Relaxed structures from a DFT study of Pd on Si's site at the perfect 60° dislocation in Si (Fd-3m)

They can include metastable forms and reference structures, such as a clean host or a free molecule. Learned potentials proposed many of the starting structures, and made any amorphous part.

The defect in the dipole's cell (PdSi575), relaxed in r2SCAN:
576
Lattice="18.2425 -18.9558 -1.0481 21.6862 18.9558 0.6063 0 0 15.3992" pbc="T T T"
Si 23.823 -0.406 -0.167
Si 25.96 0.444 -0.184
Si 17.629 -2.762 -0.057
Si 19.822 -16.197 0.003
Si 22.109 -15.399 0.018
Si 15.478 -3.598 0.007
Si 22.108 -3.562 -0.028
Si 24.317 -2.743 -0.006
Si 15.479 -15.43 0.059
Si 15.634 -13.079 0.129
Si 22.275 -13.031 0.069
Si 24.551 -12.27 0.112
Si 17.84 -12.249 0.084
Si 17.888 -9.89 0.103
Si 24.6 -9.875 0.109
Si 20.101 -9.086 0.08
Si 13.497 -6.833 0.14
Si 20.05 -6.724 0.051
Si 26.849 -6.649 0.124
Si 15.64 -5.951 0.084
Si 22.262 -5.927 0.051
Si 29.098 -3.304 0.141
Si 11.296 -3.178 0.14
Si 13.534 -9.151 0.169
Si 26.858 -9.075 0.169
Si 29.102 -5.758 0.186
Si 11.333 -9.88 0.335
Si 31.541 -2.633 0.345
Si 10.894 -0.929 0.328
Si 32.229 -0.323 0.44
Si 9.12 -6.142 0.475
Si 38.794 -0.419 0.502
Si 34.503 0.399 0.508
Si 6.904 -6.783 0.595
Si 9.14 -3.856 0.582
Si 4.991 -2.74 0.746
Si 34.946 2.735 0.722
Si 30.79 3.843 0.894
Si 33.019 6.77 0.874
Si 5.438 -0.406 0.962
Si 7.712 0.312 1.034
Si 1.146 0.417 0.965
Si 30.804 6.129 0.998
Si 8.405 2.621 1.132
Si 28.576 9.868 1.132
Si 29.044 0.918 1.153
Si 28.636 3.166 1.343
Si 10.847 3.291 1.346
Si 10.85 5.745 1.301
Si 26.424 6.818 1.34
Pd 19.774 8.945 1.283
Si 13.111 9.061 1.315
Si 26.371 9.137 1.299
Si 21.922 9.912 1.304
Si 24.3 13.08 1.328
Si 24.282 5.936 1.406
Si 13.105 6.635 1.37
Si 15.375 9.859 1.373
Si 15.404 12.255 1.365
Si 22.086 12.255 1.356
Si 17.678 13.016 1.392
Si 24.457 15.43 1.403
Si 15.614 2.709 1.509
Si 17.824 3.516 1.536
Si 24.453 3.582 1.487
Si 17.672 5.877 1.474
Si 17.836 15.387 1.453
Si 20.119 16.194 1.462
Si 22.307 2.739 1.569
Si 13.972 -0.465 1.678
Si 20.54 -0.419 1.739
Si 16.113 0.374 1.673
Si 22.717 0.397 1.75
Si 19.881 6.633 1.65
Si 27.185 -0.293 1.762
Si 18.756 -15.396 1.94
Si 18.757 -3.571 1.884
Si 25.548 -3.501 1.95
Si 14.373 -2.815 1.927
Si 20.942 -2.766 1.876
Si 16.519 -16.234 1.962
Si 18.928 -13.036 1.998
Si 21.168 -12.237 1.994
Si 21.221 -9.87 2.005
Si 16.792 -9.098 2.033
Si 23.461 -9.081 2.023
Si 16.736 -6.746 2.01
Si 23.423 -6.702 1.988
Si 18.922 -5.931 1.968
Si 25.659 -5.886 2.026
Si 12.36 -3.911 2.043
Si 27.788 -2.608 2.003
Si 14.572 -12.261 2.062
Si 14.607 -9.924 2.09
Si 27.986 -9.922 2.112
Si 30.238 -6.621 2.134
Si 12.429 -6.193 2.117
Si 32.529 -5.883 2.236
Si 10.223 -9.163 2.296
Si 32.644 -3.496 2.276
Si 34.991 -2.762 2.335
Si 31.169 0.713 2.262
Si 10.222 -6.864 2.359
Si 35.501 -0.429 2.429
Si 37.769 0.385 2.446
Si 5.848 -5.968 2.54
Si 8.118 -2.954 2.542
Si 5.93 -3.64 2.639
Si 33.953 3.616 2.664
Si 10.843 -0.903 2.774
Si 31.749 2.938 2.759
Si 34.051 5.946 2.77
Si 2.189 -0.397 2.889
Si 4.478 0.407 2.93
Si 8.565 -0.672 2.955
Si 4.954 2.744 2.99
Si 29.706 6.828 2.973
Si 29.681 9.131 3.026
Si 7.302 3.465 3.059
Si 7.424 5.857 3.094
Si 27.54 6.05 3.244
Si 9.714 6.598 3.201
Si 23.026 9.078 3.236
Si 11.978 9.901 3.219
Si 25.234 9.93 3.19
Si 25.321 12.256 3.242
Si 12.147 2.617 3.329
Si 14.279 5.863 3.322
Si 23.164 6.722 3.324
Si 16.514 9.036 3.295
Si 18.791 9.73 3.283
Si 18.806 12.138 3.271
Si 21.013 13.02 3.305
Si 25.554 2.795 3.427
Si 14.393 3.481 3.397
Si 27.639 3.725 3.375
Si 16.512 6.66 3.371
Si 21.189 15.384 3.372
Si 23.432 16.22 3.359
Si 12.686 0.298 3.506
Si 18.989 2.725 3.485
Si 21.194 3.471 3.515
Si 21.028 5.803 3.475
Si 17.219 -0.437 3.641
Si 19.382 0.382 3.638
Si 23.929 -0.398 3.698
Si 26.093 0.487 3.692
Si 22.112 -3.558 3.822
Si 17.633 -2.778 3.801
Si 24.328 -2.744 3.845
Si 19.822 -16.195 3.853
Si 15.463 -15.429 3.894
Si 22.105 -15.393 3.867
Si 22.273 -13.027 3.917
Si 17.838 -12.25 3.931
Si 20.101 -9.086 3.928
Si 20.051 -6.721 3.897
Si 15.636 -5.962 3.94
Si 22.265 -5.925 3.9
Si 15.484 -3.609 3.852
Si 11.216 -3.004 3.852
Si 15.627 -13.075 3.967
Si 24.548 -12.266 3.959
Si 17.887 -9.89 3.951
Si 24.599 -9.874 3.957
Si 13.535 -9.184 4.047
Si 26.857 -9.076 4.016
Si 13.506 -6.875 4.045
Si 26.845 -6.652 3.973
Si 29.096 -5.764 4.03
Si 29.083 -3.313 3.982
Si 11.327 -9.904 4.188
Si 31.508 -2.64 4.182
Si 32.058 -0.302 4.202
Si 9.126 -6.1 4.31
Si 34.401 0.411 4.315
Si 6.91 -6.759 4.433
Si 9.13 -3.802 4.406
Si 38.806 -0.432 4.353
Si 5.012 -2.748 4.614
Si 34.921 2.737 4.555
Si 33.007 6.744 4.73
Si 1.134 0.419 4.808
Si 30.796 3.785 4.768
Si 5.535 -0.423 4.852
Si 30.793 6.083 4.859
Si 7.879 0.288 4.972
Si 8.433 2.624 4.994
Si 28.564 9.889 4.963
Si 26.413 6.857 5.133
Si 26.346 9.167 5.098
Si 10.857 3.294 5.206
Si 10.848 5.745 5.157
Si 24.285 5.944 5.243
Si 13.097 6.63 5.224
Si 13.105 9.054 5.162
Si 15.37 9.847 5.219
Si 22.033 9.869 5.217
Si 15.408 12.239 5.207
Si 22.09 12.231 5.228
Si 17.691 12.97 5.213
Si 24.299 13.062 5.198
Si 28.711 2.987 5.328
Si 24.443 3.585 5.339
Si 17.673 5.89 5.312
Si 19.891 6.671 5.346
Si 19.835 9.034 5.264
Si 17.847 15.353 5.281
Si 24.47 15.417 5.27
Si 20.119 16.181 5.306
Si 15.61 2.715 5.356
Si 22.317 2.703 5.441
Si 17.826 3.524 5.387
Si 13.841 -0.509 5.501
Si 16.009 0.367 5.507
Si 20.553 -0.426 5.572
Si 22.727 0.375 5.585
Si 18.76 -3.579 5.739
Si 20.943 -2.771 5.727
Si 27.245 -0.32 5.686
Si 16.505 -16.231 5.802
Si 18.749 -15.4 5.787
Si 18.924 -13.04 5.847
Si 21.166 -12.24 5.846
Si 23.419 -6.707 5.839
Si 18.928 -5.936 5.82
Si 12.287 -3.742 5.807
Si 25.544 -3.511 5.804
Si 14.375 -2.817 5.764
Si 14.588 -12.273 5.917
Si 14.622 -9.948 5.949
Si 21.219 -9.872 5.856
Si 16.796 -9.097 5.884
Si 23.461 -9.086 5.874
Si 16.743 -6.744 5.861
Si 12.38 -6.067 5.933
Si 25.655 -5.893 5.878
Si 27.79 -2.639 5.861
Si 27.985 -9.917 5.961
Si 30.239 -6.615 5.98
Si 10.221 -9.146 6.132
Si 32.531 -5.877 6.076
Si 32.646 -3.484 6.111
Si 10.213 -6.844 6.197
Si 34.995 -2.77 6.161
Si 35.464 -0.426 6.228
Si 31.366 0.658 6.218
Si 37.75 0.386 6.272
Si 5.876 -5.958 6.398
Si 8.185 -2.951 6.415
Si 29.088 0.886 6.408
Si 5.981 -3.628 6.504
Si 33.994 3.63 6.524
Si 31.808 2.94 6.632
Si 34.066 5.955 6.624
Si 2.168 -0.392 6.719
Si 4.439 0.419 6.74
Si 4.952 2.75 6.832
Si 29.698 6.849 6.812
Si 8.77 -0.727 6.912
Si 7.3 3.48 6.9
Si 7.421 5.867 6.94
Si 29.677 9.148 6.858
Si 27.569 3.894 7.139
Si 27.493 6.177 7.061
Si 9.711 6.604 7.052
Si 23.136 9.08 7.133
Si 11.977 9.905 7.069
Si 25.316 9.911 7.075
Si 25.357 12.248 7.102
Si 12.153 2.59 7.187
Si 14.394 3.479 7.25
Si 14.284 5.864 7.172
Si 16.518 6.677 7.217
Si 23.195 6.726 7.18
Si 16.484 9.058 7.164
Si 18.717 9.846 7.177
Si 18.774 12.214 7.161
Si 21.009 13.025 7.162
Si 21.181 15.386 7.222
Si 23.417 16.226 7.202
Si 18.997 2.737 7.333
Si 25.558 2.795 7.263
Si 21.184 3.537 7.338
Si 21.017 5.897 7.271
Si 12.754 0.276 7.429
Si 17.221 -0.426 7.455
Si 23.83 -0.419 7.548
Si 19.398 0.39 7.467
Si 25.961 0.443 7.516
Si 17.625 -2.767 7.643
Si 19.822 -16.197 7.701
Si 22.109 -15.399 7.717
Si 15.475 -3.601 7.707
Si 22.109 -3.565 7.674
Si 24.321 -2.751 7.701
Si 15.478 -15.428 7.754
Si 15.632 -13.078 7.826
Si 22.275 -13.031 7.769
Si 24.551 -12.27 7.813
Si 17.84 -12.248 7.782
Si 17.887 -9.89 7.802
Si 24.602 -9.875 7.81
Si 20.101 -9.087 7.78
Si 13.494 -6.834 7.84
Si 20.049 -6.725 7.751
Si 26.849 -6.648 7.824
Si 15.637 -5.953 7.784
Si 22.262 -5.929 7.752
Si 29.099 -3.304 7.838
Si 11.297 -3.18 7.84
Si 13.528 -9.151 7.867
Si 26.862 -9.074 7.87
Si 29.103 -5.758 7.883
Si 11.325 -9.88 8.031
Si 31.541 -2.634 8.038
Si 10.893 -0.932 8.03
Si 32.228 -0.323 8.136
Si 9.124 -6.142 8.174
Si 38.794 -0.42 8.198
Si 34.501 0.404 8.192
Si 6.909 -6.783 8.293
Si 9.142 -3.857 8.281
Si 4.99 -2.744 8.446
Si 34.945 2.739 8.413
Si 30.789 3.845 8.594
Si 33.017 6.77 8.574
Si 5.436 -0.409 8.661
Si 7.711 0.311 8.734
Si 1.145 0.416 8.662
Si 30.801 6.131 8.698
Si 8.402 2.62 8.833
Si 28.591 9.867 8.83
Si 29.045 0.919 8.853
Si 28.635 3.168 9.044
Si 10.845 3.289 9.047
Si 10.846 5.743 9.002
Si 26.432 6.82 9.041
Si 13.093 9.059 9.018
Si 26.394 9.137 8.995
Si 24.301 13.071 9.035
Si 24.291 5.936 9.106
Si 13.099 6.633 9.072
Si 19.84 9.069 9.098
Si 15.347 9.861 9.077
Si 22.046 9.88 9.061
Si 22.096 12.24 9.077
Si 15.395 12.256 9.063
Si 17.668 13.024 9.085
Si 17.832 15.393 9.143
Si 24.457 15.422 9.106
Si 15.625 2.723 9.208
Si 17.833 3.543 9.234
Si 24.458 3.583 9.185
Si 17.679 5.909 9.156
Si 19.889 6.707 9.177
Si 20.118 16.193 9.158
Si 22.31 2.745 9.28
Si 13.976 -0.459 9.378
Si 20.54 -0.417 9.441
Si 16.115 0.385 9.371
Si 27.186 -0.291 9.462
Si 22.717 0.402 9.458
Si 18.756 -15.394 9.637
Si 18.756 -3.571 9.584
Si 14.375 -2.81 9.627
Si 20.941 -2.764 9.576
Si 16.518 -16.229 9.658
Si 18.928 -13.035 9.696
Si 21.168 -12.236 9.694
Si 21.222 -9.869 9.704
Si 16.79 -9.099 9.732
Si 23.462 -9.081 9.724
Si 16.735 -6.745 9.71
Si 23.425 -6.702 9.688
Si 18.921 -5.931 9.668
Si 25.661 -5.886 9.729
Si 12.362 -3.908 9.745
Si 25.55 -3.501 9.655
Si 27.79 -2.607 9.703
Si 14.571 -12.261 9.761
Si 14.603 -9.924 9.788
Si 27.987 -9.921 9.817
Si 30.234 -6.618 9.834
Si 12.431 -6.19 9.818
Si 32.522 -5.878 9.935
Si 10.228 -9.163 9.999
Si 32.639 -3.489 9.972
Si 34.979 -2.734 10.016
Si 31.171 0.713 9.96
Si 10.226 -6.863 10.06
Si 35.495 -0.41 10.115
Si 37.768 0.392 10.139
Si 5.865 -5.96 10.241
Si 8.126 -2.949 10.241
Si 5.939 -3.633 10.339
Si 33.954 3.614 10.361
Si 10.847 -0.897 10.475
Si 31.75 2.938 10.458
Si 34.051 5.945 10.468
Si 2.19 -0.391 10.588
Si 4.48 0.409 10.629
Si 8.569 -0.668 10.655
Si 4.955 2.746 10.69
Si 29.708 6.829 10.676
Si 29.688 9.132 10.73
Si 7.303 3.467 10.759
Si 7.425 5.858 10.795
Si 27.541 6.053 10.95
Si 9.716 6.6 10.904
Si 11.979 9.903 10.929
Si 25.31 9.941 10.912
Si 25.345 12.267 10.945
Si 12.154 2.626 11.028
Si 14.294 5.879 11.019
Si 23.186 6.733 11.03
Si 16.491 9.076 11.013
Si 23.142 9.087 10.974
Si 18.723 9.874 11.008
Si 18.776 12.242 11.009
Si 21.017 13.04 11.01
Si 25.554 2.799 11.13
Si 14.401 3.495 11.096
Si 27.64 3.727 11.077
Si 21.002 5.929 11.121
Si 16.528 6.695 11.066
Si 21.191 15.4 11.072
Si 23.435 16.227 11.058
Si 12.691 0.305 11.206
Si 18.995 2.75 11.182
Si 21.175 3.568 11.184
Si 17.224 -0.424 11.339
Si 19.387 0.401 11.336
Si 23.926 -0.386 11.405
Si 26.093 0.49 11.392
Si 22.112 -3.556 11.521
Si 17.635 -2.768 11.499
Si 24.327 -2.737 11.549
Si 19.822 -16.19 11.551
Si 15.464 -15.429 11.594
Si 22.106 -15.391 11.566
Si 22.274 -13.026 11.617
Si 17.838 -12.25 11.631
Si 20.101 -9.085 11.628
Si 20.051 -6.72 11.597
Si 15.638 -5.957 11.64
Si 22.266 -5.924 11.599
Si 15.488 -3.602 11.552
Si 11.22 -2.999 11.554
Si 15.627 -13.075 11.666
Si 24.549 -12.265 11.659
Si 17.886 -9.89 11.65
Si 24.599 -9.873 11.658
Si 13.537 -9.183 11.749
Si 26.857 -9.076 11.72
Si 13.509 -6.872 11.745
Si 26.846 -6.652 11.674
Si 29.096 -5.762 11.732
Si 29.084 -3.311 11.683
Si 11.33 -9.905 11.891
Si 31.508 -2.638 11.884
Si 32.058 -0.301 11.902
Si 9.134 -6.096 12.012
Si 34.403 0.411 12.016
Si 6.919 -6.755 12.136
Si 9.134 -3.798 12.106
Si 38.805 -0.415 12.05
Si 5.019 -2.741 12.312
Si 34.921 2.736 12.255
Si 33.01 6.742 12.432
Si 1.135 0.427 12.506
Si 30.798 3.785 12.469
Si 5.538 -0.417 12.552
Si 30.795 6.083 12.561
Si 7.883 0.293 12.672
Si 8.438 2.629 12.693
Si 28.588 9.893 12.679
Si 26.412 6.862 12.84
Si 26.379 9.172 12.822
Si 10.864 3.302 12.906
Si 10.86 5.753 12.859
Si 13.115 6.642 12.927
Si 13.118 9.067 12.877
Si 19.843 9.108 12.936
Si 15.386 9.869 12.945
Si 22.055 9.894 12.896
Si 15.4 12.263 12.914
Si 22.103 12.255 12.926
Si 17.651 13.078 12.903
Si 24.312 13.075 12.893
Si 28.713 2.987 13.029
Si 24.442 3.593 13.043
Si 17.682 5.919 13.009
Si 24.281 5.95 12.957
Si 19.884 6.74 13.046
Si 17.826 15.427 12.977
Si 24.476 15.429 12.969
Si 20.116 16.206 13.001
Si 15.618 2.729 13.055
Si 22.292 2.771 13.127
Si 17.832 3.548 13.085
Si 13.846 -0.501 13.2
Si 16.013 0.379 13.206
Si 20.553 -0.415 13.269
Si 22.712 0.42 13.275
Si 18.763 -3.572 13.437
Si 20.947 -2.763 13.425
Si 27.246 -0.319 13.386
Si 16.505 -16.229 13.504
Si 18.749 -15.399 13.488
Si 18.924 -13.039 13.547
Si 21.165 -12.24 13.545
Si 23.419 -6.706 13.538
Si 18.93 -5.931 13.519
Si 12.291 -3.738 13.507
Si 25.544 -3.51 13.503
Si 14.378 -2.811 13.464
Si 14.59 -12.275 13.617
Si 14.625 -9.949 13.65
Si 21.218 -9.872 13.555
Si 16.798 -9.096 13.584
Si 23.458 -9.086 13.574
Si 16.746 -6.741 13.56
Si 12.383 -6.064 13.635
Si 25.655 -5.892 13.578
Si 27.79 -2.638 13.562
Si 27.987 -9.916 13.663
Si 30.238 -6.612 13.684
Si 10.23 -9.145 13.839
Si 32.527 -5.869 13.785
Si 32.643 -3.477 13.817
Si 10.216 -6.842 13.9
Si 34.989 -2.754 13.878
Si 35.462 -0.416 13.939
Si 31.368 0.656 13.92
Si 37.75 0.389 13.975
Si 5.88 -5.954 14.096
Si 8.186 -2.948 14.115
Si 29.09 0.885 14.108
Si 5.981 -3.624 14.204
Si 33.997 3.624 14.229
Si 31.81 2.938 14.333
Si 34.069 5.95 14.325
Si 2.173 -0.379 14.418
Si 4.443 0.424 14.44
Si 4.955 2.754 14.531
Si 29.7 6.849 14.513
Si 8.771 -0.725 14.612
Si 7.303 3.483 14.6
Si 7.424 5.869 14.639
Si 29.689 9.15 14.571
Si 27.568 3.894 14.839
Si 27.494 6.177 14.763
Si 9.715 6.606 14.751
Si 23.107 9.094 14.83
Si 11.978 9.907 14.774
Si 25.304 9.92 14.78
Si 18.813 10.023 14.836
Si 18.765 12.337 14.813
Si 25.358 12.255 14.8
Si 21.016 13.075 14.845
Si 12.161 2.6 14.886
Si 14.405 3.493 14.95
Si 14.313 5.886 14.876
Si 16.556 6.711 14.928
Si 23.177 6.74 14.889
Si 16.577 9.101 14.885
Si 21.19 15.423 14.915
Si 23.426 16.244 14.899
Si 18.996 2.748 15.03
Si 25.556 2.795 14.965
Si 21.167 3.587 15.049
Si 20.978 5.974 15.014
Si 12.756 0.282 15.129
Si 17.224 -0.419 15.153
Si 19.403 0.399 15.165
